First-principles data

Al2 Ga1 In1 N4 in Pm (+2.4% (010) biaxial strain) was studied in PBEsol, where its longest distance from N to its first shell of neighbours equals 2.186 Å and its strain normal to the (010) plane equals -1.454 %.
Within PBEsol, Al5 In1 N6 in Cm (uniaxially strained by -1% along [100]) is found to have a longest distance from N to its first shell of neighbours of 2.141 Å and a mean transverse strain of 0.271 %.
Au4N3Br2Cl in C2 (-1.5% uniaxial strain along [100]) was studied in r2SCAN, where its longest distance from N to its first shell of neighbours equals 2.079 Å and its mean transverse strain equals 0.527 %.
HfSnGeSi3N8 in Pm (at 4.5 GPa) was studied in PBE, where its longest distance from N to its first shell of neighbours equals 2.064 Å and its change in volume equals -3.262 %.
Al1 Ga1 In1 N3 in Cc (+1.2% (100) biaxial strain) was studied in PBEsol, where its longest distance from N to its first shell of neighbours equals 2.177 Å and its strain normal to the (100) plane equals -0.823 %.
Within PBEsol, In1 N3 Sc2 in Immm (-1.2% (001) biaxial strain) is found to have a longest distance from N to its first shell of neighbours of 2.327 Å and a strain normal to the (001) plane of 0.730 %.
Hf1 N4 Ti2 Zr1 in Pmmm (+1.6% (010) biaxial strain) was studied in PBE, where its longest distance from N to its first shell of neighbours equals 2.288 Å and its strain normal to the (010) plane equals -0.592 %.
Al2 In1 N3 in Cc (-0.75% (010) biaxial strain) was studied in PBEsol, where its longest distance from N to its first shell of neighbours equals 2.163 Å and its strain normal to the (010) plane equals 0.541 %.
Within PBEsol, H8 Li3 N4 Na1 in C2 (P = 3 GPa) is found to have a longest distance from N to its first shell of neighbours of 1.032 Å and a change in volume of -11.56 %.
Al1 Ga3 N4 in Cm (uniaxially strained by +2.4% along [001]) was studied in PBEsol, where its longest distance from N to its first shell of neighbours equals 1.973 Å and its mean transverse strain equals -0.565 %.